Relaxed structures from a DFT study of these cases:
- bulk wurtzite Al0.67Sc0.33N; ordered alloy with zigzag chains of the rarer cation, stress-free
- bulk rock-salt VN; stress-free
- a shorted capacitor of wurtzite Al0.67Sc0.33N (0001) between VN(001) electrodes; 8 cation planes thick, ordered alloy with zigzag chains of the rarer cation, rock-salt VN strained to fit the film, abrupt single-domain model

They can include metastable forms, forms that only their symmetry keeps from distorting, and reference structures, such as a clean host or a free molecule. Many lattices were held, and may come from another functional. Learned potentials proposed many of the starting structures, and made any amorphous part.

A periodic stack of film and electrode (48 Al, 122 N, 24 Sc and 50 V atoms), relaxed in r2SCAN+rVV10 with its third lattice vector free:
244
Lattice="5.6364 0 0 -2.8182 14.7152 0 1.3406 1.8213 30.4169" pbc="T T T"
Al 2.73 1.855 0.021
Al -0.087 3.615 0.022
Al 2.834 8.335 0.005
N 0.113 6.997 1.828
N 0.115 13.171 1.826
N 2.814 2.004 1.898
N 0 3.469 1.898
N 2.943 8.227 1.874
N 2.941 11.95 1.862
N 5.452 0.345 2.049
N 2.646 5.115 2.052
N -0.158 10.09 2.066
Sc 1.971 10.087 2.205
Sc 1.892 0.205 2.336
Sc 4.716 5.259 2.367
Al 1.871 6.819 2.426
Al -0.933 8.412 2.446
Al -0.936 11.765 2.447
Al 1.868 13.355 2.428
Al 4.611 1.99 2.459
Al 1.795 3.475 2.467
N 4.552 2.078 4.341
N 1.734 3.384 4.346
N 1.783 6.945 4.319
N -1.022 8.301 4.327
N -1.026 11.879 4.328
N 1.782 13.231 4.324
N 4.811 5.202 4.545
N 2.033 10.09 4.507
N -0.828 14.975 4.539
Sc 5.539 0.299 4.805
Sc 2.719 5.165 4.809
Sc -0.049 10.091 4.752
Al 2.781 1.946 4.914
Al -0.037 3.512 4.916
Al 0.011 6.871 4.918
Al 2.827 8.406 4.879
Al 2.826 11.772 4.886
Al 0.006 13.31 4.92
N 2.868 2.051 6.804
N 0.049 3.409 6.8
N 0.082 6.972 6.795
N 2.899 8.3 6.774
N 2.897 11.877 6.782
N 0.077 13.211 6.804
N 2.647 5.179 6.991
N -0.149 10.092 6.984
N 2.648 15 7.004
Sc 1.938 10.086 7.24
Sc 4.737 5.2 7.26
Sc -0.902 14.982 7.27
Al 4.651 1.964 7.373
Al 1.831 3.504 7.367
Al 1.856 6.869 7.368
Al -0.963 8.415 7.355
Al -0.965 11.762 7.366
Al 1.855 13.309 7.37
N 1.758 3.408 9.245
N -1.043 8.309 9.241
N 4.58 2.063 9.257
N 1.778 6.969 9.251
N -1.048 11.867 9.26
N 1.776 13.209 9.257
N 4.816 5.198 9.458
N 2.014 10.086 9.468
N -0.826 14.986 9.495
Sc 2.725 5.187 9.732
Sc -0.08 10.081 9.717
Sc 2.71 14.995 9.734
Al 2.8 1.975 9.817
Al -0.015 3.514 9.823
Al 0.001 6.878 9.83
Al 2.826 8.401 9.835
Al 2.813 11.769 9.844
Al 0.002 13.296 9.835
N 2.88 2.085 11.688
N 0.067 3.415 11.699
N 0.085 6.991 11.712
N 2.908 8.286 11.72
N 2.885 11.876 11.741
N 0.092 13.19 11.723
N 2.65 5.184 11.937
N -0.162 10.083 11.924
N 2.629 14.998 11.986
Sc -0.866 14.998 12.105
Sc 4.756 5.212 12.172
Sc 1.936 10.061 12.169
Al 4.638 2.009 12.281
Al 1.833 3.502 12.299
Al 1.847 6.869 12.321
Al 4.671 8.405 12.329
Al -0.966 11.762 12.289
Al 1.84 13.294 12.349
N 4.555 2.143 14.159
N 1.746 3.374 14.18
N 1.773 6.964 14.21
N 4.6 8.315 14.226
N -1.045 11.876 14.161
N 4.849 5.239 14.338
N 1.763 13.192 14.309
N -0.774 15.006 14.258
N 2.033 10.041 14.354
Sc 2.773 15.082 14.453
Sc 2.757 5.162 14.595
Sc -0.053 10.105 14.633
Al 2.843 11.685 14.741
Al -0.083 13.343 14.74
Al 2.8 1.945 14.756
Al 5.611 3.566 14.754
Al 0.007 6.881 14.825
Al 2.822 8.377 14.819
N 5.657 3.449 16.626
N 2.881 11.84 16.623
Al 1.852 13.365 16.623
N 2.629 15.033 16.551
N 2.864 2.013 16.678
N 2.648 5.103 16.712
N 2.882 8.225 16.731
N 0.016 13.258 16.678
N 0.072 7.027 16.753
N -0.172 10.17 16.774
Al 4.674 1.941 17.098
Al 1.806 3.484 17.163
Al 4.661 8.531 17.228
Sc 1.863 10.049 17.246
Sc -1.03 15.006 17.23
Sc 4.66 5.233 17.272
Al 1.851 6.704 17.255
Al -1.005 11.797 17.275
N 1.674 3.195 19.073
N 1.696 6.16 19.221
N 4.502 8.906 19.166
N -1.133 11.979 19.203
N 4.504 3.19 19.314
N 1.669 9.062 19.297
N -1.138 14.918 19.349
N 4.489 5.991 19.386
N 1.688 11.797 19.355
N 1.667 15.045 19.396
V 0.479 13.422 19.58
V 2.928 13.416 19.638
V 3.033 1.799 19.702
V 5.958 1.804 19.696
V 3.007 4.555 19.739
V 0.246 7.497 19.687
V 3.061 7.643 19.701
V 0.148 10.415 19.663
V 3.212 10.435 19.719
V 0.372 4.56 19.759
V 1.686 6.092 21.439
V 1.721 8.949 21.434
V -0.999 11.916 21.373
V 1.846 14.897 21.425
V 4.473 3.161 21.49
V 4.479 5.998 21.54
V 4.467 8.954 21.477
V 1.613 11.888 21.476
N 3.121 13.315 21.54
N 0.306 13.476 21.487
V -1.234 14.9 21.46
N 3.113 1.626 21.601
N 5.903 1.721 21.623
V 1.696 3.109 21.616
N 0.263 7.509 21.614
N 3.105 7.484 21.633
N 0.296 10.372 21.574
N 3.1 10.476 21.602
N 3.066 4.582 21.677
N 5.917 4.591 21.657
N 4.455 8.95 23.541
N 1.704 9.028 23.547
N 4.606 11.969 23.465
N 1.762 14.828 23.499
N -1.142 14.893 23.527
N 4.48 3.176 23.632
N 1.628 6.104 23.551
N 1.701 11.916 23.611
V 3.182 1.577 23.734
N 1.664 3.075 23.693
V 5.986 4.627 23.731
N 4.472 6.046 23.69
V 0.201 10.415 23.694
V 3.196 10.539 23.688
V 3.163 13.277 23.672
V 0.324 13.54 23.651
V 5.777 1.649 23.765
V 2.985 4.646 23.844
V 3.016 7.45 23.793
V 0.261 7.636 23.806
V 1.479 14.868 25.527
V 1.802 5.975 25.633
V 1.506 8.947 25.593
V 4.673 8.963 25.598
N 3.089 10.372 25.643
V 4.397 11.928 25.564
N 0.273 13.288 25.624
N 3.073 13.463 25.629
V -1 14.837 25.578
N 3.045 1.714 25.722
V 4.598 3.071 25.726
N 5.886 4.632 25.748
N 3.086 7.588 25.725
N 0.281 10.544 25.653
N 3.069 16.213 25.692
N 3.071 4.441 25.809
N 0.256 7.372 25.762
V 1.51 3.051 25.918
V 4.357 6.02 25.9
V 1.76 11.916 25.857
V 3.065 10.608 27.544
V 3.055 13.295 27.529
N 1.643 9.009 27.648
N 4.541 9.036 27.603
N 4.495 11.938 27.617
N -1.106 14.794 27.561
N 1.613 14.84 27.588
N 1.647 6.044 27.692
V 3.129 7.822 27.7
V 3.117 16.067 27.666
V 3.129 1.8 27.773
N 4.47 3.06 27.769
V 0.285 7.337 27.823
V 0.307 10.311 27.814
V 0.306 13.506 27.833
N 1.643 2.997 27.92
V 5.846 4.283 27.861
V 3.024 4.837 27.872
N 4.457 6.114 27.913
N 1.619 11.926 27.905
N 0.291 13.68 29.741
N 2.942 5.003 29.844
N 3.178 8.619 29.809
N 0.303 10.157 29.761
N 3.159 15.181 29.772
N 5.762 4.116 29.863
N 3.317 1.998 30.037
N 0.516 7.119 29.977
Sc 1.27 2.298 30.23
Sc 4.101 6.796 30.244
Sc 1.328 11.914 30.226
N 3.384 11.901 30.323
Al 1.386 8.706 30.365
Al 4.158 13.659 30.41
Al 1.378 15.126 30.364
